orthorhombic ordered Sn0.25Si0.125Ge0.625 (space group Ima2, orthorhombic) by DFT-PBEsol (remark: doubtful: it includes the strain energy of another functional's geometry) -> E_mix (ref. Sn3Ge5 and Si3Ge5, both Amm2) 28.11 meV atom⁻¹